First-principles data

According to RPBE//r2SCAN+rVV10, the reaction Hf(CH3COO)2* + 2 F* → Hf vacancy + HfF2(CH3COO)2(g) at a top Hf atom (originally bonded to 6 F; already out on the surface, 6.3 Å from its lattice site) on F-covered monoclinic HfO₂(-111), 18.3 F atoms/nm² (with surface reconstruction, 1.31 nm² surface cell) (remark: not checked against measurements; the surface has many rebuilt forms, and lower ones may exist; the surface is metastable, as it has a lower form) has a desorption energy (E_des) of the etch product of -0.14 eV.
At the rev-vdW-DF2//r2SCAN+rVV10 level, the reaction Hf(CH3)2* + 2 F* → Hf vacancy + HfF2(CH3)2(g) at a top Hf atom (originally bonded to 6 F) on HfF4(-111) (1.78 nm² cell) (remark: not checked against measurements) shows a desorption energy (E_des) of the etch product of 2.13 eV.
At the HSE06-D3(BJ)//r2SCAN+rVV10 level, the reaction AlI* + 2 F* → Al vacancy + AlF2I(g) at a top Al atom (originally bonded to 6 F) on α-AlF3(01-12) at its sixfold site (1.92 nm² cell) (remark: not checked against measurements) shows a desorption energy (E_des) of the etch product of 5.20 eV.
At the ωB97M-V//r2SCAN+rVV10 level, the reaction AlCl3(PEt3)2* + 3 H* (on O) → Al vacancy holding 3 H + AlCl3(PEt3)2(g) at a top Al atom (originally bonded to 3 O) on bare (0001) surface of α-Al₂O₃ (1.37 nm² supercell) (remark: not checked against measurements; a state may be metastable; crowded by its periodic images) shows a desorption energy (E_des) of the etch product of 2.84 eV.
According to HSE06-D3(BJ)//r2SCAN+rVV10, the reaction La(acnac)3* → La vacancy + La(acnac)3(g) (acnac = 4-iminopent-2-en-2-olate) at a top La atom (originally bonded to 8 Cl) on LaCl₃ (10-10) surface (1.96 nm² supercell) (remark: not checked against measurements; a state may be metastable) has a desorption energy (E_des) of the etch product of 4.62 eV.